First-principles data

Within r²SCAN+rVV10, (BF3)(PF3) [P21] is found to have a calculated least direct gap of 6.47 eV. Within r²SCAN, KZn2Po2 [P-1] is found to have a density of 5.96 g/cm³, an energy above competing phases of 53 meV/atom and a cohesive energy of 2.14 eV/atom. Within r²SCAN, VSi2N4 [P63/mmc, hexagonal] is found to have a volume of 10.2 Å³/atom. Within r²SCAN, SrNb2 [Fd-3m] is found to have a density of 6.06 g/cm³, an energy above competing phases of 805 meV/atom, a cohesive energy of 4.08 eV/atom and a states at Fermi level of 1.30 per eV per atom. Within r²SCAN, MnIr2Ga2 [P-3m1, trigonal] is found to have a largest atomic moment of 3.57 μB, a magnetisation of 0.00 T, a size of the spin polarisation at Fermi level of 0.00 % and a lead of parallel spins over the best other order of -124 meV per magnetic atom. LiMn4O8 [Cm, monoclinic] was studied in r²SCAN+U, where its formation energy equals -1.93 eV/atom. Within r²SCAN, Pd2Au3 [P4/mmm] is found to have a density of 16.12 g/cm³, an energy above competing phases of 31 meV/atom, a cohesive energy of 3.77 eV/atom and a states at Fermi level of 0.38 per eV per atom. Within PBEsol+DMFT at 600 K with a fixed double counting, paramagnetic, TiMnSi [Pnma] (double counting: fixed, bands: pbesol, kelvin: 600) is found to have a paramagnet's gap by DMFT of 0.0 eV, a lasting local moment by DMFT of 1.69 μB and an instantaneous local moment by DMFT of 2.51 μB. BaMo2O7 [P-1, triclinic] (no spin) was studied in r²SCAN, where its calculated band gap equals 2.88 eV. The (10-13) surface of TiTaB4 [P6/mmm] was studied in r²SCAN, where its work function equals 4.19 eV. Within r²SCAN+rVV10, AgBi2TaS6 [P21, monoclinic] is found to have a formation energy of -0.60 eV/atom. Within r²SCAN, Ir2MnGa [P4/mmm, tetragonal] is found to have a formation energy of -0.48 eV/atom. Within r²SCAN+U, Cs4Mn3(AsF6)F9 [P21/m, monoclinic] is found to have a net magnetic moment of 0.00 μB/atom. Li4Ga3AlGe4 [P63mc, hexagonal] was studied in r²SCAN, where its net magnetic moment equals 0.00 μB/atom. Ba2Zn4Mn2As2Te5 [P-3m1, trigonal] was studied in r²SCAN+rVV10, where its largest atomic moment equals 4.11 μB, its magnetisation equals 0.00 T, its size of the spin polarisation at Fermi level equals 0.00 % and its lead of parallel spins over the best other order equals -129 meV per magnetic atom. Within r²SCAN+rVV10, Ag2ZnPtS4 [P1, triclinic] is found to have a volume of 19.5 Å³/atom.